At the DFT-PBEsol level, Be2Sb2O7 in P-1 shows a density of 5.45 g/cm^3 and an energy above the lowest-energy combination of other phases of -22 meV atom⁻¹. According to DFT-r2SCAN, V2RuAg in P4/nmm (no spin) has a density of 9.05 g/cm^3, a cohesive energy (E_coh) of 4.89 eV per atom and a DOS at the Fermi level of 0.575 per eV per atom. At the r²SCAN+rVV10 level, Ag2Ba4Bi2PbPo2Te4 in R-3m shows a density of 6.66 g/cm^3, an energy above the lowest-energy combination of other phases of 96 meV atom⁻¹, a cohesive energy (E_coh) of 3.65 eV per atom and a DOS at the Fermi level of 0.06 per eV per atom. At the r²SCAN+rVV10 level, Cd3MgTe4 in P-43m shows a density of 5.28 g/cm^3, an energy above the lowest-energy combination of other phases of 2 meV atom⁻¹ and a cohesive energy (E_coh) of 2.62 eV per atom. At the DFT-r2SCAN level, Fe2Al2Si3 in P42 shows a density of 4.18 g/cm^3, an energy above the lowest-energy combination of other phases of 84 meV atom⁻¹, a cohesive energy (E_coh) of 4.53 eV per atom and a DOS at the Fermi level of 0.11 per eV per atom. At the r²SCAN+rVV10 level, Sn3NbTe5 in P1 shows a density of 6.41 g/cm^3, an energy above the lowest-energy combination of other phases of 48 meV atom⁻¹, a cohesive energy (E_coh) of 3.62 eV per atom and a DOS at the Fermi level of 0.40 per eV per atom. At the r²SCAN+rVV10 level, MnMoSb2 in Pmc21 shows a density of 8.33 g/cm^3, an energy above the lowest-energy combination of other phases of 112 meV atom⁻¹, a cohesive energy (E_coh) of 3.78 eV per atom and a DOS at the Fermi level of 0.32 per eV per atom. At the DFT-r2SCAN level, B2 RuV in Pm-3m shows a density of 9.38 g/cm^3, an energy above the lowest-energy combination of other phases of 16 meV atom⁻¹, a cohesive energy (E_coh) of 5.80 eV per atom and a DOS at the Fermi level of 0.97 per eV per atom. At the DFT-r2SCAN level, MnPd2Zn3 in P4/mmm shows a density of 9.10 g/cm^3, an energy above the lowest-energy combination of other phases of 25 meV atom⁻¹, a cohesive energy (E_coh) of 3.05 eV per atom and a DOS at the Fermi level of 0.42 per eV per atom. At the r²SCAN+rVV10 level, Rh2O3 in Pbcn (no spin) shows a density of 8.38 g/cm^3 and a cohesive energy (E_coh) of 4.98 eV per atom. When Rh2O3 (II, orthorhombic Pbna, Pbcn) is measured, the density is 8.36 g/cm³ (298 K, X-ray density). At the DFT-r2SCAN level, Ba5TbTe3 in Cm shows a density of 4.57 g/cm^3 and an energy above the lowest-energy combination of other phases of 193 meV atom⁻¹. According to DFT-r2SCAN, AgF7Sr2 in C2/c has a density of 4.77 g/cm^3, an energy above the lowest-energy combination of other phases of 1 meV atom⁻¹ and a cohesive energy (E_coh) of 4.30 eV per atom. At the DFT-r2SCAN level, CoO3Tc in R32 shows a density of 6.42 g/cm^3, an energy above the lowest-energy combination of other phases of 64 meV atom⁻¹ and a cohesive energy (E_coh) of 5.30 eV per atom. According to r²SCAN+rVV10, Ir2Pd2S5 in Pc has a density of 8.30 g/cm^3, an energy above the lowest-energy combination of other phases of 62 meV atom⁻¹, a cohesive energy (E_coh) of 4.82 eV per atom and a DOS at the Fermi level of 0.12 per eV per atom. According to DFT-r2SCAN, BaMnSbSe4 in C2 has a density of 4.79 g/cm^3, an energy above the lowest-energy combination of other phases of 62 meV atom⁻¹ and a cohesive energy (E_coh) of 3.60 eV per atom. At the DFT-r2SCAN level, Cr3SiV2 in Cmcm shows a density of 6.25 g/cm^3, an energy above the lowest-energy combination of other phases of 69 meV atom⁻¹, a cohesive energy (E_coh) of 4.30 eV per atom and a DOS at the Fermi level of 0.55 per eV per atom. According to DFT-r2SCAN, B2CoNi3 in Fmm2 has a density of 8.30 g/cm^3, an energy above the lowest-energy combination of other phases of 21 meV atom⁻¹, a cohesive energy (E_coh) of 5.42 eV per atom and a DOS at the Fermi level of 0.49 per eV per atom. At the r²SCAN+rVV10 level, Ag2SbZn in P-3m1 shows a density of 8.33 g/cm^3, an energy above the lowest-energy combination of other phases of 104 meV atom⁻¹, a cohesive energy (E_coh) of 2.64 eV per atom and a DOS at the Fermi level of 0.25 per eV per atom. According to DFT-r2SCAN, CdPaPt4Th4 in P4/m has a density of 13.82 g/cm^3, a cohesive energy (E_coh) of 6.38 eV per atom and a DOS at the Fermi level of 0.818 per eV per atom. According to DFT-r2SCAN, B2Mg5 in P-6m2 has a density of 2.03 g/cm^3, an energy above the lowest-energy combination of other phases of 21 meV atom⁻¹, a cohesive energy (E_coh) of 3.05 eV per atom and a DOS at the Fermi level of 0.27 per eV per atom. According to r²SCAN+U, Mg11Mn7V6O24 in P-4m2 has a density of 4.63 g/cm^3 and an energy above the lowest-energy combination of other phases of 52 meV atom⁻¹. According to r²SCAN+U, FNi in P42/mmc has a density of 5.23 g/cm^3. At the r²SCAN+rVV10 level, NbRuWTe6 in P-1 shows a density of 8.06 g/cm^3, an energy above the lowest-energy combination of other phases of 20 meV atom⁻¹, a cohesive energy (E_coh) of 4.44 eV per atom and a DOS at the Fermi level of 0.18 per eV per atom. According to r²SCAN+rVV10, P5SiTi2V in P21/c has a density of 4.44 g/cm^3, a cohesive energy (E_coh) of 4.95 eV per atom and a DOS at the Fermi level of 0.196 per eV per atom.